Calculated properties

compound	space group	system	functional	remark	result
Ca2Mg3Au2Ga	Cm	(010)-oriented surface, d_slab = 10.9 Å	WC	-	electron work function 2.77 eV
Ba2Sn3S8	C2/m	Se_S (site 2 of 3), 1 in every 16 substituted	HSE06	doubtful: it includes the strain energy of another functional's geometry	energy of substitution 0.07 eV